r2SCAN predicts that RhPd4Pt3 (space group Pmm2) has a D(E_F) with spin-orbit interaction of 1.43 per eV per atom.
r2SCAN predicts that Zr5NiPb3 (space group #193) has a CIE 1976 lightness of 75, a CIELAB a* of -3, a color parameter b* of 1 and a C* value in CIELAB color space of 3.
r2SCAN gives Gd3IrGa2AlGe2 (space group #38) a D(E_F) with spin-orbit interaction of 0.23 per eV per atom.
r2SCAN gives MgIn3 (space group #123) (remark: metallic, and in good metals electrons carry most of the heat) a B/G ratio of 5.73, a longitudinal wave velocity of 2.92 km s⁻¹, a shear wave velocity of 1.10 km s⁻¹, a Debye velocity of 1.25 km s⁻¹, a Debye temperature θ_D of 128 K and an amorphous limit of the lattice thermal conductivity of 0.34 W/(m K).
HSE06 predicts that RbCuMoBr6 (space group #5) has a largest sphere-integrated Mo moment magnitude of 2.19 Bohr magnetons and a largest sphere-integrated Cu moment magnitude of 0.58 Bohr magnetons.
HSE06 predicts that C16H16N4O3 (space group #2) has a calculated E_g^dir of 2.66 eV and a calculated fundamental gap including spin–orbit effects of 2.66 eV.
r2SCAN gives RbCr3S5 (space group C2/m) a VB1–VB2 splitting in the spin channel of the VBM of 0.00 eV.
r2SCAN predicts that Cu5ZnAl4 (space group #123) has an average Bader volume per Cu atom of 16.9 Å^3, an average Bader volume per Zn atom of 12.3 Å^3 and an average Bader volume per Al atom of 7.7 Å^3.
r2SCAN+rVV10 gives C12H8CdN2O4S (space group #113) a stiffness coefficient c11 of 44.4 GPa, a stiffness coefficient c12 of 17.7 GPa, a stiffness coefficient c13 of 26.1 GPa, a stiffness coefficient c33 of 154 GPa, a stiffness coefficient c44 of 3.6 GPa and a stiffness coefficient c66 of 10.1 GPa.
r2SCAN predicts that GeNb3O6 (space group #193) (remark: metallic, and in good metals electrons carry most of the heat) has a B/G ratio of 2.19, a longitudinal wave velocity of 6.04 km s⁻¹, a shear wave velocity of 3.22 km s⁻¹, a Debye velocity of 3.60 km s⁻¹, a Debye temperature θ_D of 452 K and an amorphous limit of the lattice thermal conductivity of 1.2 W/(m K).
r2SCAN+rVV10 predicts that C11H19NO6 (space group P-1) has a principal EFG component V_zz at the N site of 2.32 ×10²¹ V/m², an electric field gradient asymmetry η at the nitrogen nucleus of 0.72, a N quadrupolar coupling constant C_Q (absolute value) of 1.14 MHz and a highest NQR transition frequency for N of 1.07 MHz.
r2SCAN gives ZnBeS2 (space group #26) a DOS effective mass m_d* of the conduction band of 0.76 m_e, a N_c at room temperature of 1.7e+19 cm^-3, an E_CB2 − E_CB1 of 0.22 eV, an effective mass of holes of 0.77 m_e, a m*_DOS,h of 0.99 m_e and a N_v at room temperature of 2.5e+19 cm^-3.
r2SCAN+rVV10 gives Na4MnSc3Te8 (space group #166) a net magnetization of 0.25 μ_B/atom.
r2SCAN+rVV10 shifted to the HSE06 gap gives CaBiS2Cl (space group #12) a refractive index at 589 nm at 41° to the c axis of 2.37, a refractive index at 589 nm for light polarized at 39° to a of 2.64 and an index of refraction for b-polarized light (589 nm) of 2.77.
r2SCAN+U gives Ce4IrBr5 (space group #12) a current spin polarisation P of -96 %.
r2SCAN gives NbVAs (space group #62) an optical reflectivity R at 450 nm of 53 %, an optical reflectivity R at 550 nm of 54 %, an optical reflectivity R at 633 nm of 58 % and an optical reflectivity R at 650 nm of 59 %.